formula; symmetry; case; functional; remark; result
RhCoPd2; C2/m; -; DFT-PBE; -; "density of states within about 0.2 eV of the Fermi level 1.282 states/eV per atom; mean Fermi velocity 2.983 10⁵ m/s; spin polarisation near the Fermi level -36.23 %; largest spin moment on one atom 2.007 μB"
Ag3Sn; P-6m2; at 10 GPa; DFT-r2SCAN; -; "density of states within about 0.2 eV of the Fermi level 0.244 states/eV per atom; mean Fermi velocity 13.12 10⁵ m/s"
Ti3NbN4; Pm-3m; -; WC; -; "density of states within about 0.2 eV of the Fermi level 0.426 states/eV per atom; shear modulus (Hill average) 202.2 GPa; Young's modulus (Hill average) 496.3 GPa; elastic constant C11 696.5 GPa; elastic constant C12 106.8 GPa; elastic constant C44 156.4 GPa"
MnFe6Co; P4/mmm; -1.5% (001) biaxial strain, out-of-plane dimension fixed; DFT-PBEsol; -; "density of states within about 0.2 eV of the Fermi level 0.932 states/eV per atom; spin polarisation near the Fermi level 26.32 %; largest spin moment on one atom 2.232 μB"
FePtNi6; Pmm2; +1% biaxial strain parallel to (001); DFT (LDA); -; "density of states within about 0.2 eV of the Fermi level 1.289 states/eV per atom; spin polarisation near the Fermi level -68.57 %; largest spin moment on one atom 2.873 μB"
InAuSe; Cmme; -; rev-vdW-DF2; -; density of states within about 0.2 eV of the Fermi level 0.211 states/eV per atom
umangite (Cu3Se2); -; +2.25% shear, axes [001] and [110]; DFT-PBEsol; -; "density of states within about 0.2 eV of the Fermi level 0.798 states/eV per atom; energy relative to the unstrained cell 0.406 meV/atom"
cubic Laves phase LuAl2; Fd-3m; -; DFT (LDA); -; density of states within about 0.2 eV of the Fermi level 0.593 states/eV per atom
PtMoSeTe3; -; sheet; rVV10; -; density of states within about 0.2 eV of the Fermi level 0.715 states/eV per atom
LiLaPbP2; Pmmm; +0.75% [100] uniaxial strain; DFT-PBE; -; "density of states within about 0.2 eV of the Fermi level 0.299 states/eV per atom; energy relative to the unstrained cell 0.376 meV/atom; uniaxial stress, positive in tension 0.723 GPa"
TiS2; P-3m1; -1.5% biaxial strain in the (0001) plane; DFT (LDA); -; "density of states within about 0.2 eV of the Fermi level 0.229 states/eV per atom; mean Fermi velocity 3.953 10⁵ m/s; energy relative to the unstrained cell 4.684 meV/atom; mean in-plane stress, positive in tension -2.827 GPa"
TaW2Ge3Si3; Cm; -; DFT-PBE; -; density of states within about 0.2 eV of the Fermi level 0.251 states/eV per atom
PdAuAg2; Pmm2; -3% biaxial strain parallel to (001); r²SCAN+rVV10; doubtful: the k-mesh, or the interpolation on it, may be too coarse; "density of states within about 0.2 eV of the Fermi level 0.268 states/eV per atom; mean Fermi velocity 10.17 10⁵ m/s"
Co2NCl; P3m1; -; DFT-PBEsol; -; "density of states within about 0.2 eV of the Fermi level 0.979 states/eV per atom; mean Fermi velocity 1.458 10⁵ m/s; spin polarisation near the Fermi level -37.64 %; largest spin moment on one atom 1.601 μB"
TaW2Mo; P2/m; +2% [010] uniaxial strain; DFT-PBE; -; "density of states within about 0.2 eV of the Fermi level 0.387 states/eV per atom; mean Fermi velocity 7.435 10⁵ m/s; energy relative to the unstrained cell 5.873 meV/atom; uniaxial stress, positive in tension 5.851 GPa"
TiVSi4; Amm2; -; DFT-PBEsol; -; density of states within about 0.2 eV of the Fermi level 0.508 states/eV per atom
ordered NiSi0.25Ge0.75; Pm; pressurized to 6 GPa; DFT-PBE; -; density of states within about 0.2 eV of the Fermi level 0.298 states/eV per atom
PtAu; P4/mmm; +1% (110) biaxial strain, out-of-plane dimension fixed; DFT-PBE; -; "density of states within about 0.2 eV of the Fermi level 0.824 states/eV per atom; mean Fermi velocity 4.744 10⁵ m/s; energy relative to the unstrained cell 3.524 meV/atom; mean in-plane stress, positive in tension 3.176 GPa"
HNiO2; Cmcm; -; DFT-PBEsol; -; density of states within about 0.2 eV of the Fermi level 0.315 states/eV per atom
Sr2FeVO6; P4/mmm; at 16 GPa; DFT (LDA); -; "density of states within about 0.2 eV of the Fermi level 0.243 states/eV per atom; spin polarisation near the Fermi level -40.46 %; largest spin moment on one atom 2.090 μB"
Cu2NiSn; Amm2; +2% (001) biaxial strain, out-of-plane dimension fixed; WC; -; density of states within about 0.2 eV of the Fermi level 0.454 states/eV per atom
WHfS3Se; P3m1; on the lattice of WTiS3Se; rev-vdW-DF2; -; density of states within about 0.2 eV of the Fermi level 0.233 states/eV per atom
CoNi6Al; P4/mmm; -; DFT-PBEsol; -; "density of states within about 0.2 eV of the Fermi level 1.097 states/eV per atom; spin polarisation near the Fermi level -62.17 %; largest spin moment on one atom 1.898 μB"
ZrV2N3; I4/mmm; -; r²SCAN+D3(BJ)+SOC; -; density of states within about 0.2 eV of the Fermi level 0.617 states/eV per atom
SnGe6Pb; Pm; +2% biaxial strain parallel to (100); DFT-r2SCAN; -; density of states within about 0.2 eV of the Fermi level 0.087 states/eV per atom
PdPt2NiSi4; Pm; at 4 GPa; DFT-r2SCAN; -; density of states within about 0.2 eV of the Fermi level 0.252 states/eV per atom
MnIrCoNi5; Pmmm; -; DFT-PBE; -; "density of states within about 0.2 eV of the Fermi level 1.231 states/eV per atom; spin polarisation near the Fermi level -26.67 %; largest spin moment on one atom 3.179 μB"
TiAlO3; R3c; -; DFT-r2SCAN; -; "density of states within about 0.2 eV of the Fermi level 0.558 states/eV per atom; spin polarisation near the Fermi level 100 %; largest spin moment on one atom 0.904 μB"
ZrSnTe4; -; sheet, uniaxial strain of +1.6% parallel to the shortest primitive vector; DFT (LDA); -; "density of states within about 0.2 eV of the Fermi level 0.333 states/eV per atom; energy relative to the unstrained cell 1.509 meV/atom; uniaxial stress, positive in tension 0.721 N/m"
rock-salt scandium nitride; -; -; AM05+SOC; -; density of states within about 0.2 eV of the Fermi level 0.030 states/eV per atom
Fe2PdCu; P3m1; -; DFT-PBEsol; -; "density of states within about 0.2 eV of the Fermi level 0.926 states/eV per atom; mean Fermi velocity 2.950 10⁵ m/s; spin polarisation near the Fermi level -61.20 %; largest spin moment on one atom 2.686 μB"
LaScTiBiO6; Pm; at 4 GPa; RPBE; doubtful; density of states within about 0.2 eV of the Fermi level 0.044 states/eV per atom